Q: What does DFT-r2SCAN give for Hf₂ZrC₂ (R3̄m, #166)?
A: The elastic constant (C11) is 372 GPa, the elastic constant (C12) is 83.0 GPa, the elastic constant (C13) is 62.3 GPa, the elastic constant (C33) is 319 GPa, the elastic constant (C44) is 29.2 GPa and the elastic constant (C14) is -32.0 GPa.

Task: estimate the DFT-r2SCAN result for MgRh2 (P63/mmc).
Answer: interband ε2 (0.5 eV) 53, interband ε2 (0.75 eV) 48, interband ε2 (1 eV) 57, interband ε2 (1.25 eV) 44, interband ε2 (1.5 eV) 32 and interband ε2 (2 eV) 22

Task: estimate the r2SCAN+U result for CaLaAgFeO₆ (Pc, #7).
Answer: log moment slope with log volume 0.12 and hydrostatic bulk modulus 87.4 GPa

Measurements on OsAs2 (Pnnm) find an optical gap of 0.9 eV (300 K, direct).
Q: What does DFT-HSE06 give for omeiite (OsAs₂)?
A: The calculated least direct gap is 1.60 eV, the calculated band gap with spin-orbit coupling is 1.21 eV and the calculated least direct gap with spin-orbit coupling is 1.50 eV.

Task: estimate the DFT-r2SCAN result for Ce₂AcNpO₈ (Pmmm, #47).
Answer: distance to the next valence band of its spin 0.18 eV

Task: estimate the DFT-r2SCAN result for TiPd₂Au₄ (C2/m, #12).
Answer: elastic constant (C46) 1.0 GPa

Task: estimate the r2SCAN+U result for CaMn₂(P₂O₇)₂ (P1, #1).
Answer: effective density of valence states at 300 K 1.7e+20 per cm³, distance to the next valence band of its spin 0.11 eV and distance to the valence top of the other spin 0.24 eV

Q: What does r2SCAN+rVV10 give for C₁₀H₈Ag₃ClN₂O₄S₂ (C2/c, #15)?
A: The mean Bader basin volume (Ag) is 21.6 Å³, the mean Bader basin volume (C) is 10.3 Å³, the mean Bader basin volume (O) is 16.0 Å³, the mean Bader basin volume (N) is 12.8 Å³, the mean Bader basin volume (H) is 6.1 Å³ and the mean Bader basin volume (S) is 20.6 Å³.